GaY<sub>2</sub>La<sub>3</sub>Se<sub>4</sub> (space group Cm) was studied in r2SCAN (remark: doubtful: it includes the strain energy of another functional's geometry), where its enthalpy of mixing ΔH<sub>mix</sub> from the I4/m end members La<sub>5</sub>GaSe<sub>4</sub> and Y<sub>5</sub>GaSe<sub>4</sub> equals 18.82 meV per atom.